Calculated properties

- interstitial O in amorphous In-Ga-Zn oxide (In:Ga:Zn = 3:2:1), at a site where it rests at charge 0 as a peroxide ion, with O bonded to In at 2.15 Å, Zn at 2.17 Å, In at 2.55 Å, and O bonded to Ga at 1.88 Å, Zn at 2.19 Å, Fermi level at the conduction band minimum, against ½O2: HSE06 hybrid DFT (remark: a learned potential made the glass; not checked against measurements, and a related check on crystals missed; one site in one model) formation energy (charge 0) 0.82 eV, formation energy (charge -2) -0.80 eV
- CH2 adsorbed on Si-terminated PtSi(011) (axes b < a < c): r2SCAN+rVV10//rev-vdW-DF2 (remark: the same calculation in rev-vdW-DF2 missed its lab check) formation energy (against CH4(g) and H2(g)) 0.92 eV
- CN adsorbed on Si-terminated TaSi2(10-12): optB88-vdW//rev-vdW-DF2 (remark: the same calculation in rev-vdW-DF2 missed its lab check; the surface itself rearranges) formation energy (against CH4(g), NH3(g) and H2(g)) 1.76 eV
- Si(CH3)3 adsorbed on Ni(111): rev-vdW-DF2 (remark: this method missed its lab check) formation energy (against CH4(g), SiH4(g) and H2(g)) -0.27 eV
- CHCHCHCHC adsorbed on the N/Ti termination of TiN(100): optB88-vdW//rev-vdW-DF2 (remark: the same calculation in rev-vdW-DF2 missed its lab check) formation energy (against CH4(g) and H2(g)) 7.51 eV
- H_i near the a-HfO2/a-InGaZnO4 interface, 5.8 Å into the amorphous InGaZnO4 from interface 1, bonded to 1 O at charge +1, bonded to 1 Ga + 1 In + 1 Zn at charge -1, Fermi level at the VBM of amorphous InGaZnO4, against H2 molecules: HISS (remark: one site in one model; not checked against measurements) formation energy (charge +1) -3.75 eV, formation energy (charge -1) 4.29 eV
- SiH3 adsorbate on a tetragonal MoSi2(112) slab with Si termination and a pre-existing F adlayer of 14.5 atoms nm⁻², simulation cell of 1.24 nm² in the surface plane: r2SCAN+rVV10//rev-vdW-DF2 (remark: the same calculation in rev-vdW-DF2 missed its lab check on clean surfaces; the surface itself rearranges; the layer rearranges into a higher form than its reference, and a lower one may exist; an adsorbed state may be short-lived; the layer has a lower arrangement that the search missed; may include a further rebuilding of the surface) formation energy (against SiH4(g) and H2(g)) -0.05 eV, change in adsorption energy from the clean surface (positive if weaker) 0.80 eV
- a-In-Ga-Zn-O (In:Ga:Zn = 4:1:1) containing an O_i defect, at a site where it rests at charge 0 as a peroxide ion, with O bonded to In at 2.22 Å, In at 2.30 Å, In at 2.30 Å, and O bonded to In at 2.16 Å, In at 2.17 Å, Fermi level at the conduction band minimum, against ½O2: HSE06 hybrid DFT (remark: a learned potential made the glass; not checked against measurements, and a related check on crystals missed; one site in one model; includes a lasting rearrangement of the glass) formation energy (charge 0) 0.60 eV, formation energy (charge -2) -0.53 eV
- star-C4 adsorbed on Al/Ni-terminated NiAl(110), star-C4: three bare carbon atoms around a fourth: optB88-vdW//rev-vdW-DF2 (remark: the same calculation in rev-vdW-DF2 missed its lab check) formation energy (against CH4(g) and H2(g)) 9.36 eV
- CH2CHC(O)CHCHC adsorbed on the Rh (211) facet: r2SCAN+rVV10//rev-vdW-DF2 (remark: the same calculation in rev-vdW-DF2 missed its lab check; the slab's lower magnetic state isn't used) formation energy (against CH4(g), H2O(g) and H2(g)) 5.57 eV
- cyclic adsorbate cyclo[CH2CH2CHCHCH] on a Mo(321) slab: rev-vdW-DF2 (remark: this method missed its lab check) formation energy (against CH4(g) and H2(g)) 3.09 eV
- interstitial O2 in a-InGaZnO with In:Ga:Zn = 3:1:1, next to a cavity, relaxed structure at charge 0: triplet-state O2, first O not metal-bound, second O bound to In at 2.61 Å, EF = EC, O2 gas reference: r2SCAN meta-GGA (remark: a learned potential made the glass; not checked against measurements, and a related check on crystals missed; without dispersion; one site in one model; in a larger cell the conduction band may take its electrons) formation energy (charge -1) 0.66 eV
- CH2CHC* on mixed Ru/Si-terminated RuSi(110) (CsCl structure): r2SCAN+rVV10//rev-vdW-DF2 (remark: the same calculation in rev-vdW-DF2 missed its lab check) formation energy (against CH4(g) and H2(g)) 3.62 eV
- O_i defect in amorphous In-Ga oxide, cation ratio In:Ga = 1:5, at a site where it rests at charge 0 as a peroxide ion, with O bonded to Ga at 1.95 Å, Ga at 1.98 Å, and O bonded to Ga at 1.92 Å, In at 2.58 Å, Fermi level at the conduction band minimum, against ½O2: HISS (remark: a learned potential made the glass; not checked against measurements, and a related check on crystals missed; one site in one model) formation energy (charge 0) 1.11 eV, formation energy (charge -2) -2.90 eV
- oxygen vacancy (V_O) in low-density amorphous InGaZnO4 (ρ = 5.53 g/cm³), site-averaged, EF at the CBM, relative to ½O2: HSE06 (relaxed in HSE06) (remark: a learned potential made the glass; not checked against measurements; some of its traps are shallow in r2SCAN, and may ionise in a larger cell) formation energy (charge 0) 3.36 eV
- N on O's site in amorphous In-Ga oxide (In:Ga = 3:1), at an O site originally bonded to Ga at 1.85 Å, In at 2.17 Å, In at 2.31 Å, In at 2.32 Å, Fermi level at the conduction band minimum, against ½N2 and ½O2: HSE06 hybrid DFT (remark: a learned potential made the glass; not checked against measurements, and a related check on crystals missed; a single hole may be bound too weakly; one site in one model; includes a lasting rearrangement of the glass) formation energy (charge 0) 4.58 eV
- amorphous In-Zn-O (In:Zn = 2:1) containing one interstitial H2 molecule, averaged over sites adjacent to voids, EF at the CBM, relative to H2 gas: DD-PBE0 (remark: a learned potential made the glass; not checked against measurements) formation energy (charge 0, where H2 splits as it settles) -0.20 eV, formation energy (charge 0, where H2 stays whole) 0.35 eV
- AlI4 adsorbed on the Al-terminated Al3Ti(110) surface: RPBE//rev-vdW-DF2 (remark: the same calculation in rev-vdW-DF2 missed its lab check; a pose with a barely broken bond is lower; some starts fell apart, so it may be short-lived) formation energy (against Al(s), HI(g) and H2(g)) -4.45 eV
- Rh(acac)2 adsorbed on Al/Rh-terminated RhAl(110), acac: acetylacetonate: RPBE//rev-vdW-DF2 (remark: the same calculation in rev-vdW-DF2 missed its lab check) formation energy (against Rh(s), CH4(g), H2O(g) and H2(g)) 13.99 eV
- CH3CC adsorbed on the Co (0001) facet: RPBE//rev-vdW-DF2 (remark: the same calculation in rev-vdW-DF2 missed its lab check) formation energy (against CH4(g) and H2(g)) 3.89 eV
- O-site N in amorphous Ga-Zn mixed oxide ([Ga]:[Zn] = 2:1), O site, d(Ga–O) = 1.86, 1.92, 2.02 Å in the defect-free cell, EF = E_CBM, chemical potentials from ½N2 and ½O2: DD-PBE0 (remark: a learned potential made the glass; not checked against measurements, and a related check on crystals missed; one site in one model; includes a lasting rearrangement of the glass) formation energy (charge +1) 6.82 eV
- interstitial Cl in amorphous In-Zn oxide (In:Zn = 1:5), at a site where it rests at charge -1 as a chloride ion, with Cl bonded to Zn at 2.55 Å, In at 2.55 Å, Zn at 2.77 Å, Zn at 2.81 Å, Fermi level at the conduction band minimum, against ½Cl2: HSE06 (relaxed in HSE06) (remark: a learned potential made the glass; not checked against measurements; one site in one model; includes a lasting rearrangement of the glass) formation energy (charge -1) -0.87 eV
- interstitial O2 in a-InGaZnO with In:Ga:Zn = 5:1:6, void-adjacent site where it sits as triplet O2 in charge state 0, neither O bonded to a metal, EF at the CBM, relative to O2 gas: r2SCAN meta-GGA (remark: a learned potential made the glass; not checked against measurements, and a related check on crystals missed; without dispersion; one site in one model) formation energy (charge 0) 0.82 eV, formation energy (charge -1) 0.38 eV
- N_O in amorphous In-Ga-Zn-O (In:Ga:Zn = 2:1:1), O site, d(In–O) = 2.02, 2.06, 2.12 Å in the defect-free cell, EF = E_CBM, chemical potentials from ½N2 and ½O2: DD-PBE0 (remark: a learned potential made the glass; not checked against measurements, and a related check on crystals missed; one site in one model) formation energy (charge +1) 5.53 eV, formation energy (charge -1) 3.85 eV
- N_O in amorphous In-Ga-Zn-O (In:Ga:Zn = 2:1:3), parent site O, CN = 4: Ga 1.87 Å, Zn 1.97 Å, Zn 2.02 Å, Zn 2.20 Å, Fermi level: CBM, references: ½N2, ½O2: HSE06 hybrid DFT (remark: a learned potential made the glass; not checked against measurements, and a related check on crystals missed; a single hole may be bound too weakly; one site in one model) formation energy (charge 0) 4.83 eV
- Ru(cyclo[CCHCHCHCH]) adsorbed on Ru(10-11): optB88-vdW//rev-vdW-DF2 (remark: the same calculation in rev-vdW-DF2 missed its lab check) formation energy (against Ru(s), CH4(g) and H2(g)) 4.87 eV
- CH2NC adspecies on the Si-terminated (011) surface of IrSi (cell axes b < a < c): rev-vdW-DF2 (remark: this method missed its lab check) formation energy (against CH4(g), NH3(g) and H2(g)) 2.85 eV
- Mo(NH2)Br2 adsorbate on the mixed molybdenum/nitrogen termination of beta-Mo2N(001): RPBE//rev-vdW-DF2 (remark: the same calculation in rev-vdW-DF2 missed its lab check; some starts fell apart, so it may be short-lived) formation energy (against Mo(s), HBr(g), NH3(g) and H2(g)) -2.26 eV
- Ta(NH)Cl3 adsorbate on an ε-TaN(10-11) slab with N termination: rev-vdW-DF2 (remark: this method missed its lab check; some starts fell apart, so it may be short-lived) formation energy (against Ta(s), HCl(g), NH3(g) and H2(g)) -7.20 eV
- SiH2F adsorbed on Si-terminated NbSi2(10-12): optB88-vdW//rev-vdW-DF2 (remark: the same calculation in rev-vdW-DF2 missed its lab check) formation energy (against HF(g), SiH4(g) and H2(g)) -1.99 eV
- N vacancy near the interface of Si3N4 deposited on the polar faces of Al0.25Ga0.75N, 5.8 Å into the Al0.25Ga0.75N from interface 2, the N face, (000-1), of Al0.25Ga0.75N against Si3N4, at a site bonded to 2 Al + 2 Ga, Fermi level at the VBM of Al0.25Ga0.75N, against N2 molecules: HSE06 hybrid DFT (remark: one site in one model; not checked against measurements) formation energy (charge +3) -0.89 eV, formation energy (charge +2) -0.02 eV, formation energy (charge +1) 0.89 eV, formation energy (charge 0) 4.58 eV
- interstitial O2 in a-InGaZnO with In:Ga:Zn = 1:3:2, void-adjacent site where it sits as triplet O2 in charge state 0, neither O bonded to a metal, EF at the CBM, relative to O2 gas: r2SCAN meta-GGA (remark: a learned potential made the glass; not checked against measurements, and a related check on crystals missed; without dispersion; one site in one model) formation energy (charge 0) 0.53 eV, formation energy (charge -1) -0.37 eV, formation energy (charge -2) -0.71 eV